First-principles data

r2SCAN+rVV10 predicts that dicobalt hexacarbonyl tert-butylacetylene adsorbed on amorphous HfO2 with 6.7 F per nm² (non-dissociative adsorption, θ = 0.84 nm⁻²) (remark: not checked against measurements; one small patch, and a learned potential made the glass; the surface is metastable, as it has a lower form) has an E<sub>slab</sub>+ads − E<sub>slab</sub> − E<sub>ads</sub>,free of -1.45 eV.